Calculated properties

DD-PBE0 gives H at an interstitial site in amorphous In-Ga oxide (In:Ga = 3:1 at. ratio) (180-atom model no. 3, E_F = E_CBM, chemical potential from ½H2) (remark: a learned potential made the glass; the activation energy is too high, to judge by measurements) a ΔE_f(min) + ΔE_m(long-range) for charge state +1 of 0.23 eV.
scalar-relativistic LDA gives an isolated pair of neutral Li and Ni atoms (lowest electronic state found, relative to the separate atoms) (remark: not checked against measurements) a two-body interaction energy at 0.7 Å separation of 56.62 eV, a two-body interaction energy at 0.8 Å separation of 31.52 eV, a two-body interaction energy at 0.9 Å separation of 17.42 eV, a two-body interaction energy at 1 Å separation of 9.571 eV, a two-body interaction energy at 1.1 Å separation of 5.179 eV and a two-body interaction energy at 1.2 Å separation of 2.678 eV.
r2SCAN+rVV10 predicts that the reaction N-AlMe(OiPr)* + H → N-Al(OiPr)* + CH4 (ligand's removal by a hydrogen atom; following N-H* + AlMe2(OiPr) → N-AlMe(OiPr)* + CH4; the grafted Al is bonded to one N and one NH2 of the surface) on NH2- and H-covered AlN(10-10), each outermost Al bearing one NH2 and each outermost N one H (0.93 nm² surface cell) (remark: not checked against measurements) has an activation barrier from the adsorbed state of 0.90 eV, an E_TS − E(separated reactants) of 0.64 eV and a reverse activation energy from the adsorbed products of 2.08 eV.
r2SCAN meta-GGA predicts that three-coordinated Si defect (2 × Si, 1 × O neighbors) near the interface of Si(001) with a SiO2/HfO2 stack, SiO2 next to the Si (0.5 Å into the Si from interface 4, the lower (001) face of Si against SiO2, total charge -1, reaction: Si-H + H in a bond of the channel → bare Si + H2) (remark: one path at one site in one model; the bonds that change differ from those named; the same calculation in HSE06 missed its lab check) has an energy of the initial state relative to the neutral dangling bond alone, H2 in the gas and an electron at the conduction edge of Si of -0.70 eV and an energy of the transition state relative to the neutral dangling bond alone, H2 in the gas and an electron at the conduction edge of Si of 0.71 eV.
RPBE//rev-vdW-DF2 gives the reaction Rh(CH2CHCH2)3* → Rh(CH2CHCH2)2(CH2CHCH)* + H* on Rh(111) precovered with 3.2 CH2CHCH2 per nm² (1.57 nm² cell) (remark: it binds differently on the clean surface) an E_TS(covered) − E_TS(clean), both relative to the gas phase of 2.16 eV.
rev-vdW-DF2//r2SCAN+rVV10 predicts that the reaction O-H* + HfCpCl3 → O-HfCl3* + CpH (HfCpCl3 = trichloro(cyclopentadienyl)hafnium) at a full inhibitor layer of bis(dimethylamino)dimethylsilane (bound by SiMe2(NMe2)2 + H* → SiC4H12N* + C2H7N; 2.1 per nm²) on amorphous SiO2 surface with an OH density of 4.1 nm⁻² (1.45 nm² supercell) (remark: not checked against measurements; one patch of a glass that a learned potential made; the slab has a lower form) has a ΔE_rxn (separated reactants → adsorbed products) of 0.39 eV.
r2SCAN + one-dimensional multiphonon theory with HSE06 coupling predicts that a Pt-for-Si substitution (PtSi) in β-N4Si3 [P63/m, hexagonal] (N↑ − N↓ equivalent to 1 μB at q = -1 and 0 μB at q = -2) (remark: the spin is unsure; other routes probably dominate; such values missed their lab check badly, and real capture can be far faster) has a direct multiphonon-emission cross section for conduction-band electron capture at 300 K, q = -1 of 7.6e-24 cm².
RPBE//rev-vdW-DF2 gives the reaction CH3F* → CH3* + F* on Al/Co-terminated CoAl(110) an activation energy from the adsorbed reactant of 0.84 eV and an apparent activation barrier, referenced to the gas-phase reactant of 0.94 eV.